Relaxed structures from a DFT study of these cases:
- a Si dangling bond (backed by one Ge, one O and one Si) with B in place of the Si near the interface of HfO2/SiO2 on Si0.5Ge0.5(001) strained to Si
- a Si dangling bond (backed by one Ge, one O and one Si) near the interface of HfO2/SiO2 on Si0.5Ge0.5(001) strained to Si

They can include metastable forms and reference structures, such as a clean host or a free molecule. Learned potentials proposed many of the starting structures, and made any amorphous part.

A periodic cell (BGe40H3Hf33O130Si81, charge +2), relaxed in r2SCAN:
288
Lattice="10.8885 0 0 0 10.8885 0 1.0953 -0.3708 38.3968" pbc="T T T"
O 2.834 2.738 0.058
Si 4.024 3.849 0.148
O 8.301 8.115 0.103
Si 9.454 9.257 0.123
Si 1.959 7.029 0.216
Si 4.026 9.429 0.216
Si 1.578 1.726 0.255
Si 7.205 6.946 0.329
Si 7.474 1.791 0.406
Si 9.111 3.608 0.427
Si 0.193 8.086 1.44
Si 2.819 0.078 1.501
Si 5.635 2.731 1.545
Ge 5.591 8.212 1.529
Si 8.459 0.028 1.571
Si 3.005 5.469 1.583
Ge 0.055 2.782 1.683
Si 8.297 5.391 1.689
Si 4.237 1.368 2.908
Si 9.748 6.775 2.933
Ge 1.52 9.501 2.876
Ge 6.998 9.587 2.939
Ge 1.532 4.181 2.979
Ge 4.293 6.833 3.013
Ge 9.726 1.308 3.103
Ge 6.907 4.075 3.06
Si 2.894 2.726 4.32
Si 8.363 8.151 4.306
Si 5.563 0.009 4.353
Si 8.334 2.723 4.441
Si 0.142 5.47 4.423
Si 2.9 8.212 4.376
Ge 5.606 5.473 4.503
Ge 0.234 10.823 4.462
Ge 6.955 1.337 5.767
Ge 1.585 1.392 5.811
Ge 4.168 4.079 5.801
Si 9.694 4.082 5.807
Ge 1.548 6.827 5.762
Ge 7.039 6.857 5.828
Si 4.251 9.541 5.783
Ge 9.655 9.486 5.791
Si 2.924 0.002 7.215
Si 8.331 0.004 7.2
Ge 5.596 2.726 7.209
Si 11.029 2.711 7.21
Si 8.358 5.43 7.223
Si 2.876 5.485 7.225
Si 5.59 8.18 7.208
Ge 11.055 8.153 7.24
Si 9.671 1.342 8.59
Ge 4.239 1.372 8.638
Ge 1.521 4.097 8.584
Ge 6.963 4.1 8.634
Si 4.252 6.804 8.6
Ge 6.994 9.521 8.594
Ge 1.544 9.553 8.63
Ge 9.673 6.79 8.65
Si 10.973 -0.03 10.016
Si 8.316 2.678 10.004
Si 2.913 2.8 10.023
Si 5.554 5.44 10.042
Si 2.92 8.158 10.007
Ge 5.649 0.013 10.06
Ge 11.055 5.429 10.093
Si 8.335 8.18 10.06
Ge 1.524 1.37 11.266
Ge 9.6 4.051 11.427
Ge 6.95 6.798 11.408
Ge 4.279 9.502 11.422
Ge 7.004 1.373 11.518
Si 4.234 4.113 11.491
Ge 1.568 6.844 11.453
Si 9.665 9.5 11.481
Si 2.891 0.07 12.687
Ge 11.055 2.666 12.779
Si 8.31 -0.08 12.928
Si 5.574 2.732 12.887
Si 2.898 5.497 12.899
Si 8.276 5.45 12.867
Si 11.024 8.132 12.867
Ge 5.657 8.168 12.946
Ge 1.585 9.586 14.062
Si 4.193 1.324 14.174
Ge 9.733 1.251 14.24
Ge 1.425 4.182 14.194
Ge 6.896 4.107 14.317
Si 9.739 6.702 14.259
Ge 4.181 6.886 14.389
Ge 7.033 9.498 14.505
B 10.556 4.968 15.003
Si 2.586 2.538 15.421
Si 8.636 2.928 15.459
Si 5.049 10.458 15.541
Si 0.524 0.181 15.562
Si 3.252 8.799 15.563
O 9.778 4.123 15.711
Si 5.81 5.771 15.694
Si 8.28 7.779 15.813
O 1.526 1.407 15.934
O 7.052 6.748 16.082
O 3.146 3.269 16.745
O 8.211 2.21 16.837
H 5.302 0.045 16.929
O 2.495 8.681 17.023
O 11.207 10.26 16.956
O 5.085 5.445 17.095
O 8.957 8.057 17.27
Si 1.308 9.372 17.926
O 6.534 3.607 18.159
O 10.155 5.905 18.214
Si 7.902 2.756 18.346
Si 2.652 3.352 18.299
O 1.136 3.969 18.352
Si 5.349 4.66 18.487
Si 9.843 7.467 18.525
O 11.259 8.242 18.575
O 9.294 3.5 18.75
O 2.728 1.867 18.89
Si 10.582 4.504 18.944
O 3.877 4.18 18.985
O 2.013 10.255 19.062
O 7.468 1.56 19.304
O 5.99 5.585 19.636
Si 2.122 0.763 19.894
O 9.046 7.675 19.937
O 0.623 1.296 20.228
O 6.708 10.099 20.292
O 10.774 4.766 20.508
Si 7.571 0.571 20.581
O 9.173 0.292 20.713
O 2.996 0.587 21.223
Si 6.447 5.201 21.153
Si 10.423 1.051 21.378
O 7.896 4.538 21.374
Si 9.257 7.991 21.532
Hf 6.053 8.827 21.643
O 5.347 4.161 21.769
O 6.448 6.678 21.837
O 10.444 8.952 21.835
O 7.134 1.223 21.979
O 3.318 5.763 21.978
Hf 9.781 4.484 22.148
O 10.074 2.44 22.211
O 4.204 8.24 22.184
O 9.381 6.593 22.401
O 7.926 8.593 22.354
O 2.912 3.148 22.496
Si 3.948 4.373 22.523
O 1.608 7.7 22.455
O 11.044 0.279 22.66
Si 3.073 7.192 22.681
O 5.441 10.295 22.902
Hf 3.206 1.045 23.145
Hf 0.739 9.232 23.422
O 11.35 4.828 23.454
O 2.623 9.959 23.606
Hf 7.638 6.659 23.661
Hf 6.63 0.863 23.874
O 4.961 1.979 23.92
O 1.625 1.82 24.043
O 6.526 5.029 24.137
O 3.891 4.615 24.176
Hf 10.475 1.544 24.286
O 8.454 1.995 24.327
O 8.915 4.872 24.256
O 3.402 7.221 24.357
O 5.934 7.637 24.355
Hf 4.484 9.204 24.448
Hf 1.896 3.837 24.493
O 11.513 7.833 24.962
Hf 10.48 6.038 25.054
O 8.787 7.465 25.11
O 10.682 10.606 25.053
O 6.261 10.16 25.219
Hf 7.554 3.621 25.332
Hf 5.091 5.94 25.302
O 3.756 0.354 25.366
O 11.044 3.089 25.574
O 1.431 5.488 25.783
O 6.634 1.682 25.879
Hf 4.596 2.216 26.056
O 2.763 3.015 26.214
O 5.639 4.027 26.245
Hf 2.201 7.327 26.322
O 3.761 8.783 26.345
O 6.749 6.28 26.641
O 3.807 6.037 26.825
O 8.647 9.773 26.844
O 9.838 5.997 26.927
Hf 6.863 -0.245 27.085
Hf 8.344 7.593 27.106
Hf 10.565 10.426 27.103
O 1.497 0.783 27.168
O 8.043 3.762 27.227
O 1.321 9.123 27.182
Hf 3.061 10.482 27.217
O 9.966 1.46 27.345
Hf 0.978 2.722 27.469
O 4.734 0.886 27.672
O 6.544 8.811 27.88
Hf 6.551 4.918 28.206
O 10.016 7.944 28.343
O 1.979 6.902 28.385
O 7.309 1.13 28.519
O 10.432 3.914 28.526
O 2.284 3.789 28.636
Hf 8.917 2.496 28.693
O 4.947 3.655 28.755
Hf 3.415 5.475 28.801
O 8.067 6.171 28.867
Hf 9.998 5.856 29.065
O 5.263 6.382 29.166
O 2.81 9.718 29.177
O 10.662 10.336 29.191
Hf 0.875 8.515 29.291
Hf 5.638 1.878 29.519
O 0.963 1.867 29.671
O 7.334 3.467 29.723
Hf 5.808 8.321 29.704
O 5.444 10.472 29.974
O 3.771 1.503 30.223
O 11.106 6.942 30.441
Hf 2.397 2.967 30.512
O 9.312 1.879 30.596
O 2.946 5.117 30.696
O 7.421 8.196 30.692
Hf 3.641 10.356 30.828
Hf 10.936 0.491 30.898
O 9.569 4.662 31.063
O 4.44 8.461 31.21
O 0.966 9.363 31.205
O 5.891 2.498 31.564
Hf 7.965 3.239 31.704
O 1.985 0.858 31.926
O 1.096 3.693 31.968
Si 10.615 4.503 32.272
Si 7.745 8.405 32.258
O 3.539 3.384 32.389
O 7.114 4.921 32.405
Hf 11.195 7.867 32.442
O 9.205 7.848 32.541
O 9.919 0.087 32.598
O 2.425 7.216 32.584
O 7.491 9.954 32.63
Si 4.867 2.603 32.83
Hf 2.548 5.187 32.758
O 11.267 5.814 32.944
O 7.847 1.712 32.966
O 3.259 9.84 33.022
O 6.535 7.589 33.08
Si 8.444 0.244 33.231
O 4.295 1.13 33.238
Si 2.787 0.475 33.306
O 4.757 5.942 33.261
Hf 4.094 7.954 33.262
O 9.807 3.576 33.38
Si 6.406 5.937 33.403
O 5.464 3.327 34.174
O 11.236 8.706 34.259
O 1.958 0.772 34.63
O 2.463 5.185 34.736
O 7.211 5.836 34.83
O 8.297 0.057 34.863
Si 10.013 3.427 35.029
O 3.457 7.609 35.144
O 11.532 2.875 35.411
O 8.822 2.507 35.597
O 9.676 4.904 35.586
O 9.292 7.457 35.596
Si 1.98 1.948 35.744
O 3.512 2.534 35.686
Si 5.136 2.792 35.684
Si 2.477 6.444 35.737
Si 10.794 8.122 35.677
O 6.222 1.57 35.844
Si 8.521 6.043 35.767
Si 7.835 1.239 35.852
O 11.866 6.979 36.084
O 10.831 9.203 36.944
O 5.46 3.782 36.961
O 1.88 1.245 37.218
O 2.902 5.862 37.217
O 7.914 5.943 37.286
O 8.149 0.767 37.371
H 5.722 9.609 37.373
H 10.705 3.681 37.511
O 3.999 7.934 38.237

A periodic cell (BGe40H3Hf33O130Si81), relaxed in r2SCAN:
288
Lattice="10.8885 0 0 0 10.8885 0 1.0953 -0.3708 38.3968" pbc="T T T"
O 2.831 2.734 0.013
O 8.294 8.115 0.059
Si 4.02 3.844 0.174
Si 1.954 7.037 0.249
Si 9.448 9.256 0.15
Si 4.018 9.423 0.245
Si 1.579 1.726 0.276
Si 7.469 1.792 0.435
Si 9.099 3.602 0.448
Si 7.198 6.954 0.352
Si 2.812 0.077 1.509
Si 0.185 8.087 1.45
Ge 5.584 8.207 1.543
Si 8.458 0.027 1.58
Si 5.628 2.73 1.554
Si 3.006 5.472 1.588
Ge 0.054 2.78 1.685
Si 8.288 5.396 1.692
Si 4.232 1.365 2.925
Ge 1.518 9.5 2.898
Ge 1.529 4.182 2.993
Ge 4.296 6.824 3.042
Si 9.74 6.773 2.952
Ge 6.996 9.586 2.957
Ge 9.73 1.303 3.12
Ge 6.907 4.074 3.076
Si 2.892 2.729 4.321
Si 8.362 8.153 4.311
Si 5.561 0.008 4.36
Si 8.335 2.718 4.431
Si 0.145 5.474 4.429
Si 2.9 8.208 4.37
Ge 5.61 5.467 4.51
Ge 0.232 10.822 4.466
Ge 6.956 1.343 5.776
Ge 1.589 1.394 5.82
Ge 4.165 4.075 5.816
Si 9.693 4.078 5.811
Ge 1.548 6.835 5.778
Ge 7.042 6.858 5.84
Si 4.247 9.536 5.792
Ge 9.651 9.486 5.807
Si 2.926 0.006 7.21
Si 8.329 0.008 7.188
Ge 5.594 2.724 7.201
Si 11.03 2.712 7.205
Si 8.365 5.433 7.218
Si 2.876 5.487 7.212
Si 5.591 8.18 7.206
Ge 11.051 8.154 7.236
Si 9.671 1.342 8.591
Ge 4.242 1.371 8.646
Ge 1.523 4.101 8.586
Ge 6.964 4.101 8.631
Si 4.248 6.803 8.601
Ge 6.997 9.528 8.598
Ge 1.543 9.556 8.631
Ge 9.676 6.788 8.662
Ge 5.652 0.013 10.045
Si 10.976 -0.026 10.007
Si 8.321 2.686 9.988
Si 2.917 2.802 10.002
Si 5.556 5.441 10.028
Si 2.923 8.163 9.994
Si 8.337 8.184 10.042
Ge 11.057 5.427 10.08
Ge 1.525 1.38 11.264
Ge 9.604 4.049 11.431
Ge 1.57 6.845 11.448
Ge 6.954 6.8 11.403
Ge 4.279 9.508 11.422
Ge 7.01 1.378 11.507
Si 4.236 4.114 11.48
Si 9.667 9.501 11.475
Si 2.896 0.074 12.653
Ge 11.053 2.667 12.755
Si 8.282 5.456 12.834
Si 8.316 -0.072 12.91
Si 5.577 2.735 12.868
Si 2.903 5.497 12.882
Si 11.029 8.138 12.854
Ge 5.654 8.168 12.918
Ge 1.591 9.601 14.054
Si 4.192 1.327 14.155
Ge 9.73 1.26 14.24
Ge 1.424 4.188 14.186
Si 9.742 6.702 14.248
Ge 6.904 4.116 14.3
Ge 4.187 6.883 14.383
Ge 7.032 9.501 14.484
B 10.565 4.979 14.989
Si 2.587 2.538 15.39
Si 8.645 2.949 15.426
Si 0.527 0.193 15.532
Si 3.259 8.8 15.533
Si 5.045 10.453 15.514
O 9.788 4.136 15.721
Si 5.819 5.775 15.66
Si 8.273 7.785 15.78
O 1.534 1.413 15.945
O 7.048 6.757 16.098
O 3.154 3.262 16.734
O 8.216 2.242 16.826
H 5.28 0.041 16.908
O 11.206 10.282 16.95
O 2.502 8.694 17.015
O 5.106 5.431 17.081
O 8.951 8.06 17.26
Si 1.309 9.385 17.891
O 6.543 3.603 18.22
O 10.162 5.916 18.231
Si 7.919 2.761 18.329
Si 2.662 3.354 18.273
O 1.146 3.975 18.361
Si 5.351 4.665 18.471
Si 9.845 7.485 18.497
O 11.259 8.26 18.568
O 9.304 3.503 18.774
O 2.732 1.879 18.901
Si 10.592 4.51 18.934
O 3.88 4.183 18.98
O 2.003 10.255 19.063
O 7.513 1.548 19.293
O 5.971 5.599 19.639
Si 2.116 0.764 19.874
O 9.058 7.688 19.935
O 0.618 1.302 20.229
O 6.712 10.106 20.298
O 10.782 4.764 20.51
Si 7.578 0.58 20.575
O 9.172 0.281 20.76
Si 6.437 5.202 21.142
O 2.981 0.592 21.221
Si 10.432 1.053 21.384
O 7.889 4.549 21.388
Si 9.257 7.99 21.525
Hf 6.055 8.822 21.626
O 5.343 4.162 21.776
O 6.435 6.675 21.845
O 10.431 8.956 21.87
O 7.12 1.239 21.969
O 3.315 5.769 21.986
Hf 9.783 4.488 22.131
O 10.079 2.44 22.224
O 4.206 8.246 22.206
O 7.919 8.583 22.349
O 9.381 6.594 22.403
O 2.902 3.156 22.501
Si 3.944 4.376 22.524
O 1.607 7.706 22.466
O 11.069 0.288 22.666
Si 3.071 7.197 22.69
O 5.456 10.286 22.899
Hf 3.194 1.048 23.132
Hf 0.739 9.24 23.432
O 11.344 4.829 23.461
O 2.628 9.963 23.613
Hf 7.635 6.651 23.654
Hf 6.628 0.868 23.86
O 4.953 1.974 23.913
O 1.627 1.827 24.056
O 6.522 5.026 24.145
O 3.889 4.615 24.18
Hf 10.476 1.551 24.287
O 8.453 1.994 24.329
O 8.91 4.876 24.266
O 3.399 7.22 24.366
O 5.934 7.631 24.369
Hf 4.49 9.203 24.444
Hf 1.892 3.842 24.498
O 11.51 7.839 24.972
Hf 10.475 6.043 25.054
O 8.779 7.466 25.111
O 10.679 10.612 25.058
O 6.261 10.165 25.218
Hf 7.553 3.622 25.335
Hf 5.09 5.939 25.31
O 3.756 0.355 25.376
O 11.042 3.09 25.582
O 1.426 5.493 25.787
O 6.629 1.686 25.873
Hf 4.591 2.213 26.052
O 2.762 3.02 26.221
O 5.636 4.026 26.252
Hf 2.201 7.33 26.329
O 3.76 8.786 26.347
O 6.746 6.283 26.649
O 3.805 6.038 26.83
O 8.645 9.777 26.847
O 9.836 6.005 26.93
Hf 6.861 -0.236 27.083
Hf 8.343 7.595 27.108
Hf 10.565 10.429 27.111
O 1.497 0.785 27.17
O 8.041 3.767 27.23
O 1.323 9.127 27.189
Hf 3.062 10.484 27.224
O 9.965 1.462 27.354
Hf 0.98 2.724 27.479
O 4.736 0.893 27.674
O 6.536 8.825 27.882
Hf 6.552 4.922 28.215
O 10.015 7.952 28.345
O 1.985 6.912 28.391
O 7.308 1.14 28.517
O 10.432 3.921 28.526
O 2.283 3.798 28.64
Hf 8.918 2.503 28.702
O 4.947 3.669 28.768
Hf 3.418 5.48 28.814
O 8.067 6.179 28.871
Hf 9.998 5.862 29.075
O 5.265 6.393 29.17
O 2.812 9.729 29.187
O 10.662 10.342 29.196
Hf 0.875 8.519 29.302
Hf 5.639 1.886 29.531
O 0.963 1.874 29.669
O 7.338 3.475 29.728
Hf 5.802 8.334 29.711
O 5.449 10.492 29.986
O 3.767 1.514 30.217
O 11.109 6.943 30.438
Hf 2.395 2.977 30.522
O 9.318 1.887 30.596
O 2.946 5.12 30.701
O 7.416 8.203 30.692
Hf 3.644 10.37 30.842
Hf 10.937 0.496 30.907
O 9.572 4.673 31.059
O 4.438 8.476 31.21
O 0.955 9.367 31.211
O 5.884 2.516 31.565
Hf 7.965 3.25 31.719
O 1.982 0.864 31.922
O 1.09 3.697 31.97
Si 10.61 4.509 32.278
Si 7.744 8.405 32.261
O 3.534 3.387 32.393
O 7.108 4.932 32.402
O 9.205 7.844 32.525
Hf 11.197 7.876 32.47
O 9.915 0.095 32.597
O 2.425 7.22 32.584
O 7.495 9.954 32.629
Si 4.864 2.609 32.841
Hf 2.546 5.191 32.78
O 7.839 1.708 32.945
O 11.266 5.819 32.945
O 3.246 9.844 33.019
O 6.533 7.594 33.08
Si 8.44 0.248 33.24
O 4.293 1.124 33.208
Si 2.781 0.481 33.312
O 4.755 5.949 33.26
Hf 4.087 7.957 33.283
O 9.792 3.584 33.373
Si 6.404 5.941 33.415
O 5.461 3.327 34.18
O 11.216 8.722 34.265
O 1.95 0.778 34.627
O 2.469 5.198 34.741
O 7.208 5.839 34.832
O 8.289 0.066 34.863
Si 10.006 3.432 35.038
O 3.446 7.613 35.14
O 11.529 2.878 35.388
O 8.805 2.511 35.57
O 9.669 4.914 35.571
O 9.28 7.463 35.575
O 3.505 2.538 35.654
Si 5.132 2.797 35.706
Si 10.779 8.135 35.697
O 6.214 1.565 35.829
Si 1.976 1.95 35.76
Si 8.514 6.051 35.789
Si 2.469 6.449 35.764
Si 7.827 1.241 35.873
O 11.849 6.975 36.05
O 5.46 3.783 36.966
O 10.834 9.204 36.952
O 1.88 1.245 37.216
O 2.886 5.875 37.229
O 7.907 5.948 37.292
O 8.155 0.778 37.375
H 5.72 9.603 37.4
H 10.667 3.646 37.509
O 3.991 7.936 38.221

A periodic cell (BGe40H3Hf33O130Si81), relaxed in HSE06:
288
Lattice="10.8885 0 0 0 10.8885 0 1.0953 -0.3708 38.3968" pbc="T T T"
O 2.832 2.723 0.032
O 8.296 8.108 0.08
Si 4.017 3.833 0.183
Si 9.448 9.247 0.159
Si 1.583 1.714 0.285
Si 1.953 7.038 0.251
Si 4.014 9.424 0.25
Si 7.462 1.786 0.449
Si 7.197 6.951 0.36
Si 9.088 3.592 0.465
Si 2.812 0.074 1.518
Si 0.183 8.08 1.456
Ge 5.579 8.203 1.545
Si 8.454 0.018 1.583
Si 5.623 2.723 1.565
Si 3.002 5.466 1.585
Ge 0.051 2.771 1.687
Si 8.283 5.391 1.699
Si 4.229 1.36 2.933
Ge 1.516 9.494 2.9
Ge 1.525 4.178 2.991
Ge 4.292 6.818 3.042
Si 9.739 6.766 2.954
Ge 6.991 9.581 2.959
Ge 9.726 1.295 3.122
Ge 6.902 4.069 3.081
Si 2.887 2.724 4.319
Si 8.359 8.146 4.308
Si 5.556 0.002 4.362
Si 8.333 2.714 4.429
Si 0.14 5.466 4.429
Si 2.898 8.203 4.369
Ge 5.604 5.462 4.513
Ge 0.23 10.814 4.467
Ge 6.953 1.338 5.773
Ge 1.584 1.39 5.819
Ge 4.157 4.07 5.816
Si 9.688 4.072 5.809
Ge 1.544 6.829 5.774
Ge 7.039 6.854 5.84
Si 4.243 9.53 5.791
Ge 9.646 9.479 5.806
Si 2.923 0 7.206
Si 8.326 0.004 7.184
Ge 5.589 2.718 7.197
Si 11.024 2.707 7.202
Si 8.361 5.426 7.215
Si 2.87 5.484 7.21
Ge 11.047 8.146 7.232
Si 5.585 8.176 7.203
Si 9.665 1.337 8.586
Ge 4.237 1.367 8.643
Ge 1.517 4.096 8.581
Ge 6.959 4.096 8.627
Si 4.243 6.798 8.596
Ge 6.993 9.524 8.593
Ge 1.538 9.551 8.626
Ge 9.671 6.781 8.659
Ge 5.648 0.008 10.04
Si 10.969 -0.032 9.998
Si 8.316 2.679 9.981
Si 2.912 2.8 9.996
Si 5.548 5.437 10.019
Si 2.92 8.159 9.987
Si 8.332 8.18 10.035
Ge 11.052 5.42 10.077
Ge 1.518 1.375 11.253
Ge 9.596 4.043 11.425
Ge 1.567 6.843 11.441
Ge 6.945 6.797 11.391
Ge 4.274 9.503 11.418
Ge 7.004 1.373 11.504
Si 4.229 4.111 11.472
Si 9.661 9.497 11.465
Si 2.891 0.072 12.643
Ge 11.046 2.659 12.746
Si 8.274 5.455 12.819
Si 11.02 8.134 12.842
Si 8.311 -0.081 12.9
Si 5.568 2.732 12.858
Si 2.902 5.495 12.872
Ge 5.65 8.162 12.911
Ge 1.585 9.596 14.04
Si 4.183 1.324 14.143
Ge 9.723 1.252 14.232
Ge 1.417 4.184 14.167
Si 9.731 6.699 14.231
Ge 6.896 4.117 14.282
Ge 4.184 6.879 14.379
Ge 7.029 9.492 14.474
B 10.556 4.975 14.963
Si 2.578 2.536 15.378
Si 8.638 2.951 15.408
Si 0.525 0.19 15.52
Si 3.259 8.8 15.518
Si 5.041 10.449 15.493
O 9.78 4.137 15.691
Si 5.822 5.773 15.654
Si 8.271 7.78 15.771
O 1.526 1.412 15.923
O 7.049 6.754 16.088
O 3.134 3.261 16.723
O 8.206 2.256 16.811
H 5.279 0.034 16.887
O 11.214 10.282 16.938
O 2.51 8.7 17.002
O 5.12 5.417 17.074
O 8.955 8.053 17.247
Si 1.317 9.388 17.876
O 6.532 3.586 18.232
O 10.168 5.922 18.232
Si 7.917 2.759 18.317
Si 2.651 3.358 18.263
O 1.141 3.983 18.359
Si 5.348 4.655 18.466
Si 9.852 7.491 18.487
O 11.267 8.262 18.547
O 9.296 3.514 18.754
O 2.713 1.886 18.894
Si 10.586 4.513 18.928
O 3.873 4.181 18.962
O 2.007 10.257 19.049
O 7.533 1.539 19.278
O 5.964 5.587 19.636
Si 2.108 0.764 19.863
O 9.076 7.702 19.926
O 0.608 1.283 20.223
O 6.708 10.108 20.285
O 10.764 4.752 20.504
Si 7.576 0.578 20.564
O 9.165 0.276 20.766
Si 6.424 5.202 21.141
O 2.975 0.605 21.208
Si 10.427 1.047 21.381
O 7.872 4.553 21.401
Si 9.256 7.986 21.519
Hf 6.05 8.82 21.608
O 5.329 4.171 21.779
O 6.419 6.675 21.837
O 10.419 8.948 21.896
O 7.109 1.237 21.953
O 3.306 5.779 21.994
Hf 9.771 4.487 22.129
O 10.077 2.435 22.218
O 4.207 8.251 22.206
O 7.91 8.569 22.328
O 9.371 6.588 22.389
O 2.895 3.171 22.509
Si 3.935 4.389 22.53
O 1.612 7.722 22.468
O 11.064 0.288 22.664
Si 3.072 7.209 22.693
O 5.476 10.271 22.897
Hf 3.178 1.057 23.119
Hf 0.742 9.247 23.437
O 11.323 4.824 23.464
Hf 7.626 6.652 23.644
O 2.635 9.975 23.605
Hf 6.624 0.871 23.846
O 4.937 1.958 23.901
O 1.617 1.839 24.042
O 3.884 4.624 24.181
O 6.517 5.032 24.153
Hf 10.474 1.56 24.278
O 8.446 2.002 24.324
O 8.9 4.882 24.261
O 3.399 7.232 24.366
O 5.932 7.629 24.374
Hf 4.493 9.21 24.443
Hf 1.885 3.85 24.5
Hf 10.466 6.05 25.048
O 11.505 7.846 24.973
O 8.772 7.458 25.104
O 10.68 10.629 25.059
O 6.258 10.179 25.218
Hf 7.544 3.628 25.339
Hf 5.089 5.941 25.317
O 3.748 0.357 25.384
O 11.044 3.086 25.583
O 1.418 5.504 25.774
O 6.619 1.698 25.852
Hf 4.583 2.209 26.035
O 2.756 3.022 26.213
O 5.629 4.029 26.257
Hf 2.198 7.336 26.33
O 3.751 8.795 26.342
O 6.741 6.286 26.657
O 3.796 6.048 26.831
O 8.65 9.78 26.844
O 9.83 6.013 26.926
Hf 6.867 -0.229 27.079
Hf 8.344 7.595 27.105
Hf 10.569 10.442 27.111
O 1.498 0.788 27.179
O 8.028 3.769 27.235
O 1.322 9.135 27.193
Hf 3.061 10.487 27.23
O 9.97 1.471 27.366
Hf 0.977 2.725 27.483
O 4.735 0.908 27.668
O 6.546 8.839 27.887
Hf 6.552 4.931 28.222
O 10.016 7.947 28.344
O 1.982 6.915 28.387
O 7.301 1.154 28.507
O 10.427 3.927 28.525
O 2.283 3.798 28.641
Hf 8.914 2.511 28.705
O 4.95 3.689 28.789
Hf 3.417 5.483 28.814
O 8.068 6.186 28.869
Hf 10 5.871 29.069
O 5.258 6.409 29.169
O 2.813 9.731 29.194
O 10.665 10.34 29.191
Hf 0.873 8.523 29.3
Hf 5.636 1.894 29.53
O 0.961 1.881 29.681
O 7.337 3.476 29.735
Hf 5.807 8.347 29.715
O 5.445 10.499 29.975
O 3.769 1.521 30.22
O 11.106 6.948 30.435
Hf 2.396 2.983 30.524
O 9.308 1.88 30.591
O 2.935 5.118 30.697
O 7.415 8.221 30.7
Hf 3.648 10.379 30.845
Hf 10.932 0.496 30.906
O 9.581 4.656 31.081
O 4.452 8.494 31.219
O 0.941 9.367 31.209
O 5.892 2.507 31.573
Hf 7.968 3.249 31.725
O 1.984 0.856 31.923
O 1.105 3.698 31.984
Si 10.623 4.501 32.294
Si 7.753 8.413 32.265
O 3.549 3.399 32.383
O 7.114 4.927 32.419
O 9.212 7.851 32.52
Hf 11.2 7.874 32.471
O 9.919 0.102 32.599
O 2.438 7.225 32.585
O 7.506 9.957 32.644
Si 4.866 2.609 32.842
Hf 2.557 5.198 32.78
O 11.281 5.82 32.938
O 7.855 1.711 32.953
O 3.253 9.85 33.02
O 6.549 7.596 33.084
Si 8.451 0.252 33.249
O 4.285 1.13 33.204
Si 2.779 0.482 33.313
O 4.772 5.963 33.268
Hf 4.097 7.963 33.287
O 9.821 3.584 33.4
Si 6.419 5.947 33.423
O 5.453 3.317 34.187
O 11.212 8.712 34.27
O 1.951 0.782 34.627
O 2.481 5.213 34.739
O 7.219 5.848 34.839
O 8.3 0.069 34.87
Si 10.022 3.427 35.061
O 3.46 7.622 35.142
O 11.541 2.872 35.419
O 8.825 2.501 35.582
O 9.668 4.904 35.595
O 9.295 7.452 35.589
O 3.513 2.52 35.668
Si 5.136 2.784 35.712
Si 10.787 8.13 35.705
O 6.228 1.563 35.826
Si 1.984 1.937 35.773
Si 8.521 6.048 35.802
Si 2.485 6.46 35.763
Si 7.838 1.241 35.88
O 11.868 6.983 36.053
O 5.46 3.762 36.977
O 10.835 9.192 36.964
O 1.896 1.222 37.222
O 2.898 5.886 37.228
O 7.907 5.951 37.3
O 8.15 0.785 37.385
H 5.71 9.603 37.403
H 10.645 3.633 37.523
O 3.979 7.945 38.239
